Calculations on Hf2SnSSe5 (space group P3m1) (+2.4% uniaxial strain along [11-20], other dimensions held) with PET-OMAD-S+D3(BJ) (machine-learned potential) (remark: without LO-TO splitting) yield a maximum zone-center phonon frequency (no LO-TO splitting) of 287 cm^-1.

Calculations on ScGe2 (space group Cmcm) (+3.6% uniaxial strain along [001]) with r2SCAN (remark: without LO-TO splitting) yield a maximum zone-center phonon frequency (no LO-TO splitting) of 260 cm^-1.